Computed values

* Ta₂TlTe₄ (#166): r²SCAN+rVV10 volume 28.8 Å³/atom
* CdSb2Po2Br4 (P3m1): HSE06+D3 volume 31.3 Å³/atom
* Ti₅Ca₆GeO₁₈ (#14): DFT (r2SCAN) volume 11.0 Å³/atom
* Pt₂BaRa₃ (#160): DFT (r2SCAN) volume 48.5 Å³/atom
* Zn(CN)2 (P-43m): hybrid DFT (HSE06) volume 20.9 Å³/atom
* WSi₂P₄ (#194): r²SCAN+rVV10 volume 18.6 Å³/atom
* LuBaCsF₆ (#146): DFT (r2SCAN) volume 23.1 Å³/atom
* BeReZr (#62): DFT (r2SCAN) volume 14.9 Å³/atom
* Li₃OF (#166): DFT (r2SCAN) volume 8.7 Å³/atom
* Nb2Sn (Pnma): DFT (r2SCAN) volume 19.1 Å³/atom
* ZrOsSi (Pnma): DFT (r2SCAN) volume 16.2 Å³/atom
* Tl₅Se₄ (#164): DFT (r2SCAN) volume 29.1 Å³/atom